DFT results

crystal; symmetry; system; method; remark; result
(100) Ga3Al2P5 surface; C2, #5; 8.6-Å-thick slab; HSE06; -; "average nearest-neighbor distance 2.358 Å; separation of the film's two opposite outermost atomic planes 8.295 Å; closest atom–atom distance 2.268 Å"
RbKCdO2; I4mm; -; r²SCAN-L; -; average electron effective mass 0.69 m₀
MnRh6Pt; Pmmm, #47; neutral Pt-on-Rh antisite defect (Pt_Rh) (site 2 of 3), 32-site supercell; r²SCAN; -; "density of states within about 0.4 eV of the Fermi energy 1.270 states/eV per atom; spin polarization near EF 0.10 %; total magnetization of the cell 0.882 μ_B; highest spin moment of any atom 3.828 μ_B"
Pd8Ga2Ge; Immm, #71; neutral vacancy on the Pd sublattice (V_Pd) (next to 2 Ga, 2 Ge and 7 Pd), 33 atoms per supercell, pure elements as reference; SevenNet-l3i5 (machine-learned potential); -; defect formation energy 0.73 eV
(100) Sc2Cu2Sn surface; P4/mbm, #127; 10.6-Å-thick slab; LDA; doubtful: it includes the strain energy of another functional's geometry; γ_surf 1.67 J m⁻²
CaPdRuGe2; I-4m2, #119; In incorporated on the Pd sublattice (In_Pd), 1-in-5 replacement; HISS; -; density of states within about 0.4 eV of the Fermi energy 0.313 states/eV per atom
Zr2Ti3Ir; R-3m, #166; Hf incorporated on the Zr sublattice (Hf_Zr), 1-in-8 replacement; r²SCAN+D3(BJ); -; density of states within about 0.4 eV of the Fermi energy 1.083 states/eV per atom
ZrSe2Cl2; -; F incorporated on the Cl sublattice (F_Cl) in a sheet, x_F = 8.33%; HSE06; -; "height difference Δz between the highest and lowest atoms 4.288 Å; average distance from the dopant site to its 2 nearest neighbors 2.168 Å; areal strain based on area per atom -1.643 %"
germanium diselenide; I-42d, #122; W incorporated on the Ge sublattice (W_Ge), 1-in-10 replacement; HSE06; -; "lattice constant a 6.011 Å; unit-cell edge length c 9.673 Å; average distance from the dopant site to its 4 nearest neighbors 2.355 Å; change in average atomic volume 1.582 %"
(001) Ra2AuO3 surface; Immm, #71; 13.4-Å-thick slab; PBEsol; -; γ_surf 0.48 J m⁻²
Na2SrPbCl6; R3, #146; neutral H interstitial (H_i), 40-site supercell; vdW-DF2; -; "total magnetization of the cell 1 μ_B; highest spin moment of any atom 0.315 μ_B"
Ge2Si2C; Cm; neutral Ge vacancy (next to 1 C), 50-atom cell; mBEEF; -; density of states within about 0.4 eV of the Fermi energy 0.143 states/eV per atom